crystal  symmetry  case  theory  remark  result
AlN(10-10), with one NH2 on each top Al and one H on each top N  -  reaction N-AlCl2* + H → N-AlCl* + HCl (ligand's removal by a hydrogen atom; following N-H* + AlCl3 → N-AlCl2* + HCl; the grafted Al is bonded to one N and two NH2 of the surface), 0.93 nm² cell  r2SCAN+rVV10  not checked against measurements  forward reaction barrier from the adsorbed state 0.88 eV; energy of the transition state above the separated reactants 0.73 eV; reverse barrier height with respect to the products in their adsorbed state 0.06 eV; overall kinetic barrier for reaction and desorption (largest cumulative climb between any state and a later one) 1.00 eV
polar o-ZrO2 with 18.8% of the cations replaced by Lu and 4.69% of the O sites left vacant as compensation  -  stress-free, one quasi-random Zr26Lu6O61 cell, single domain, axis 1 the long one and 3 along the polarization as counted from fluorite  DFT (LDA)  not checked against measurements; the polar phase is strongly distorted; functionals disagree widely  e33 piezoelectric coefficient -0.16 C/m2
RuSi  Pm-3m  B trapped at a vacancy of Ru, B next to 2 Si and 4 Ru, host Si displaced off the lattice sites  DFT (r2SCAN)  -  B LVM energy (lowest of 3 modes, fixed host) 75 meV; ħω_2 of B in the frozen host (ω1 ≤ ω2 ≤ ω3) 77 meV; energy of the highest of the three local vibrational modes of B in a frozen host lattice 99 meV
wurtzite cadmium selenide  P63mc, hexagonal  W in an interstitial position (W_i)  hybrid DFT (HSE06)  a lower state may be missing; spin-orbit coupling matters here, and is left out; less sure for a partly filled d or f shell; this method missed its lab check  triple donor level (3+/2+) above Ev 1.35 eV; triple donor level (3+/2+) below Ec 0.24 eV
S at the Σ17 (530)[001] symmetric tilt grain boundary in bcc Mo  -  most stable interstitial site, one solute atom per 0.87 nm²  DFT (r2SCAN)  this method missed its lab check  energy of the segregated solute minus that of the solute on a substitutional site in bulk Mo -2.52 eV
O2 on N's site in free-standing monolayer h-BN  -  -  hybrid DFT (HSE06)  a lower bound, as the guest's own compounds aren't counted; not checked against measurements  E_form of the neutral defect, B-rich, O reference: O2 gas -3.89 eV; E_form of the neutral defect, N-rich, O reference: O2 gas -1.22 eV
alpha-aluminum fluoride  -  Cl incorporated on the F sublattice (Cl_F)  DFT (r2SCAN)  -  unpaired-electron count n_unp at a net charge of +2 0.0; unpaired-electron count n_unp at a net charge of +1 1; unpaired-electron count n_unp at a net charge of 0 0.0; Cl local moment for q = +1 (PAW sphere) 0.63 Bohr magnetons
otherwise Cl-covered Si(001)-2×1  -  reaction Cl* + H* → HCl(g) (recombinative desorption) at the two atoms of one dimer (Si-Cl and Ge-H), 2.36 nm² cell  ωB97M-V//r2SCAN+rVV10  r2SCAN+rVV10 missed its lab check on barriers  activation energy 2.24 eV; reverse barrier height with respect to the products in their adsorbed state 0.15 eV; overall kinetic barrier for reaction and desorption (largest cumulative climb between any state and a later one) 2.74 eV
W2N  I41/amd  randomly placed W vacancies, 3.1 per 100 lattice sites, or 5% of the W sites  r2SCAN on PBEsol geometries  -  approximate percentage of the projected density of states at EF on W atoms 93 %; approximate percentage of the projected density of states at EF on N atoms 7 %
LuSi (lutetium monosilicide)  Cmcm, orthorhombic  r2SCAN structure, axes c < a < b  LAK + Boltzmann transport with a constant mean free path  the same calculation in r2SCAN missed its lab check; so anisotropic that a polycrystal's value can lie far from the mean  ordinary Hall coefficient for B ∥ a and ωcτ ≪ 1 at 295 K (RH < 0 for electrons) 0.243 ×10⁻¹⁰ m³/C; weak-field ordinary Hall coefficient at 295 K with the magnetic field along the b axis 0.562 ×10⁻¹⁰ m³/C; low-field ordinary Hall coefficient RH at 295 K for B ∥ c 1.01 ×10⁻¹⁰ m³/C; ordinary Hall effect (OHE) coefficient averaged over orientations at 295 K (weak field, negative for electrons) 0.605 ×10⁻¹⁰ m³/C
organosilicate glass (SiCOH) with CH3/Si = 2/3 (Si27C18O45H54 model)  -  reaction Si-CH3 + H2S → Si-SH + CH4 of one molecule with one Si-CH3 bond, at one 1.85 Å bond picked as typical, with the attacked Si bonded to 3 O and 1 C, and the leaving C to 3 H and 1 Si at angles of 108°, 112° and 113° to the bond, with the molecule beside it, before it reacts  r2SCAN+rVV10  the glass is a bond-switching model  Bader charge on the attacked Si atom 3.15 e; Bader charge of the leaving carbon -0.78 e; q_Bader(S of the molecule) 0.04 e; Bader charge of the transferred hydrogen -0.04 e
the gas-phase dissociative ionization e⁻ + AlMe2(StBu) → AlMe2⁺ + StBu + 2 e⁻  -  -  PBE0-D3(BJ)//ωB97X-D3(BJ)  not checked against measurements  thermochemical threshold at 0 K 10.05 eV
an N vacancy near the interface of SiO2 on the polar faces of GaN  -  1.3 Å into the GaN from interface 1, the Ga face, (0001), of GaN against SiO2, at a site bonded to 4 Ga  HISS  one site in one model; the defect moves or rebonds away from this site; includes a wider rearrangement of the stack; not converged with the cell's size; the same calculation in HSE06 missed its lab check  effective correlation energy U for defect charge q = +2 -0.29 eV; effective correlation energy U for defect charge q = +1 1.08 eV
hydroxyl-covered (0001) face of alpha-Al2O3 bearing 15.3 bridged OH groups per square nanometre  -  Br atom (bonded to Al; accepting an H bond from O; one of 3 alike) of intact adsorbed AlBr3, coverage 0.73 per nm²  r2SCAN on r2SCAN+rVV10 geometries  -  Bader charge on Br in the ground state -0.78 e; Q_Bader of Br (final state, incl. core-hole charge) 0.02 e; Bader electrons gained by the adsorbate upon core-hole creation (overestimates the charge transfer) 0.14; range of initial-state Br 3d5/2 core-level shifts among like atoms (max − min) 0.17 eV
atomic H adsorbed on Ge(100)-(2×1), with one H on each dimer atom  -  coverage 0.78 per nm²  RPBE-D3//r2SCAN+rVV10  not checked against measurements; at best metastable, as a reacted form is lower in r2SCAN+rVV10; a bond of the surface opens  E_slab+ads − E_slab − E_ads,free -1.38 eV; E_ads (vs. ½ H2) 0.90 eV
wurtzite AlN with Be on 16.7% of the cation sites and Sn on 16.7% of the cation sites  -  stress-free, one quasi-random Al32Be8Sn8N48 cell  DFT (r2SCAN)  the same calculation in r2SCAN+rVV10 missed its lab check  ε∞ perpendicular to c 4.77; ε∞,∥ 4.99
O interstitial in amorphous In-Ga-O (In:Ga = 3:1)  -  at a site where it rests at charge 0 as a peroxide ion, with O bonded to Ga at 2.03 Å, Ga at 2.03 Å, In at 2.22 Å, and O bonded to In at 2.25 Å, In at 2.29 Å  HSE06 (relaxed in HSE06)  a learned potential made the glass; not checked against measurements, and a related check on crystals missed; one site in one model  effective correlation energy U_eff -1.15 eV
hydrogen ad-atom on a free-standing InSe sheet one layer thick  -  -  dielectric-dependent range-separated hybrid r2SCAN  the same atoms are lower as another defect; such values missed their lab check  donor level (+/0) above Ev 2.21 eV; donor level (+/0) below Ec 0.97 eV; ε(+1/0) − E_vac -4.74 eV; acceptor level (0/-) above Ev 2.31 eV; acceptor level (0/-) below Ec 0.87 eV; ε(0/-1) − E_vac -4.64 eV
Si2N2O  Cmc21  vacancy of O next to a vacancy of O, charge +1, spin 1/2, about Cs symmetry, nucleus: N with 3 Si at 1.69 to 1.75 Å, 1.69 Å from the atom with the most spin, mean of 2 alike  r2SCAN on HSE06 geometries  this charge is never the stable one; in a test radical the isotropic part was over 25% off the all-electron value  ¹⁴N Fermi contact hyperfine constant 13.6 MHz; b(¹⁴N) in A∥ = a + 2b 3.00 MHz
3C-SiC (F-43m) with Sn on 3.7% of the Si sites (1.8×10²¹ cm⁻³)  -  periodic array of neutral dopants, at the undoped r2SCAN lattice, no spin-orbit coupling  DFT (r2SCAN)  the same calculation in HSE06 missed its lab check  computed bandgap shift upon doping, measured between the host-like band edges -0.044 eV
GaN (gallium nitride)  -  F–F defect pair (F_i–F_i), charge -1, spin 1/2, about Cs symmetry, nucleus: Ga with 4 N at 1.92 to 1.95 Å, 4.02 Å from the atom with the most spin, mean of 2 alike  DD-PBE0 on HSE06 geometries  the isotropic part lacks core polarization  ⁶⁹Ga isotropic hyperfine coupling -3.09 MHz; anisotropic part (A∥ − a_iso)/2 of the ⁶⁹Ga hyperfine interaction 1.05 MHz
bromellite (beryllium oxide)  -  C incorporated on the Be sublattice (C_Be)  DD-RSH-CAM  a charge may not be stable  zero-phonon transition energy for hole capture by the q = +1 defect 6.51 eV; Franck–Condon shift for hole capture at charge +1 3.03 eV; mean phonon energy ħω for hole capture at q = +1 80 meV; lower-bound Huang-Rhys factor for capture of a hole by the defect with charge +1 37.8; classical energy barrier for hole capture by multiphonon emission at charge +1 1.00 eV; emission peak energy for radiative hole capture in charge state +1 3.48 eV
amorphous HfO2 with 6.7×10¹⁴ OH/cm²  -  reaction O-H* + MoCl5 → O-MoCl4* + HCl at a full inhibitor layer of butylphosphonic acid (bound by BuPO3H2 + OH* → PC4H10O3* + H2O; 3.3 per nm²), 1.19 nm² cell, gas at 10 Pa  transition-state theory on optB88-vdW//r2SCAN+rVV10  not checked against measurements; a higher saddle may lie on the way; an unconfirmed saddle; one patch of a glass that a learned potential made; the separated products may be too high; with estimated vibrations  log10 of the site-normalised net rate (s⁻¹) at 250 °C, parallel reactions not considered -2.9; log10 of the site-normalised net rate (s⁻¹) at 400 °C, parallel reactions not considered -2.5; log10 of the site-normalised net rate (s⁻¹) at 550 °C, parallel reactions not considered -2.1
SiCH2CHCH2/δ-Ni2Si(100) (Ni-terminated, axes b < a < c)  -  -  rev-vdW-DF2  -  shortest C–Ni bond length between adsorbate and surface 2.05 Å; shortest Si–Ni bond length between adsorbate and surface 2.33 Å; shortest silicon-silicon bond from adsorbate to surface 2.52 Å; d_max(C-H) within the adsorbate 1.10 Å; max. C-C bond length (adsorbate) 1.51 Å; C–Si bond length in the adsorbate 1.95 Å
gaseous Ru(CO)(NH3)  -  name: ammine(carbonyl)ruthenium  PBE0-D3(BJ)//ωB97X-D3(BJ)  not checked against measurements; a ground state's spin is unsure  adiabatic ionization potential 6.60 eV
pristine (100) surface of TiN  -  reaction MoF6 → MoF6* (between the inhibitors) at a full inhibitor layer of ethanol (bound by EtOH → C2H5O* + ½ H2; 6.7 per nm²), 1.78 nm² cell, gas at 10 Pa  transition-state theory on rev-vdW-DF2//r2SCAN+rVV10  not checked against measurements; each molecule is taken to wait as the bound ion; from a constrained structure, not a true saddle; the top may be a constrained point on the way into the layer; with estimated vibrations  log10 of the reverse rate constant in s⁻¹ at 400 °C 3.4
Mo monomer on Cu(100) with a quarter of the first-layer atoms replaced by Al  -  -  RPBE  not checked against measurements; the added element's arrangement is assumed  adatom migration barrier for hopping in the most favorable direction 0.477 eV; exchange diffusion barrier with a surface atom 0.456 eV
aqueous cleavage of the Si-O bond of SiF3-OAs(OH)2 (a cluster model of arsenic-doped oxide) by F⁻  -  3 further explicit waters, etchant at 1 mol/L, associative path  LC-ωPBE-D3(BJ)/SMD//B3LYP-D4  this method missed its lab check  Δ‡G at 25 °C (greatest increase from the reactants or any preceding local minimum) 33.7 kJ/mol; decadic logarithm of the Eyring–Polanyi rate per bond in s⁻¹ at 25 °C with etchant at 1 mol dm⁻³ 6.9
substitutional N at the O site in a-InGaZnO with In:Ga:Zn = 1:2:1  -  charge -1, as a nitride ion, with N bonded to Ga at 1.84 Å, Ga at 1.87 Å, Ga at 1.88 Å, Zn at 2.08 Å  DFT (r2SCAN)  a learned potential made the glass  largest harmonic vibrational wavenumber with only the defect atoms free to move 782 1/cm; Bader charge of that N -1.65 e
the reaction CpH* → (Cp)* + H* on Hf/N-terminated HfN(100)  -  -  r2SCAN+rVV10//rev-vdW-DF2  the same calculation in rev-vdW-DF2 missed its lab check; the program warned about an electronic state  energy barrier for the surface reaction from the adsorbed initial state 0.90 eV; transition-state energy relative to the gas-phase reactant -1.36 eV
gas-phase dissociative ionization e⁻ + TiCpF → TiF⁺ + Cp + 2 e⁻  -  -  B2GP-PLYP-D3(BJ)//ωB97X-D3(BJ)  not checked against measurements  thermochemical threshold at 0 K 11.42 eV
amorphous In-Ga-Zn oxide (In:Ga:Zn = 2:2:1)  -  In atom (bonded to 6 O; 2.67 Å from the defect) at interstitial H (charge -1; as a hydroxyl; nearest metals Ga at 2.6 Å, In at 2.6 Å, Ga at 2.6 Å, In at 2.7 Å and Ga at 3.1 Å)  LAK on r2SCAN geometries  such values missed their lab check, which had only other elements; a learned potential made the glass; it may ionize in a larger cell; metals trap two of the electrons, and in HSE06 such forms are almost never as stable as charge +1  indium-115 quadrupolar coupling C_Q -150 MHz